Simulation summary

| Compound | Space group | Case | Theory | Remark | Equilibrium activation energy for diffusion by the V vacancy mechanism, relative to its most stable site (V-rich limit) [eV] | Equilibrium activation energy Q for diffusion via V vacancies in the N-rich limit, measured from its lowest-energy site [eV] |
|---|---|---|---|---|---|---|
| V$_2$N (divanadium nitride) | P$\bar{3}$1m | Sb solute, rich limits set by the pure elements or spontaneous vacancies, ignoring other compounds | PBEsol on r2SCAN geometries | the same calculation in r2SCAN missed its lab check; this route is in doubt | 5.14 | 3.45 |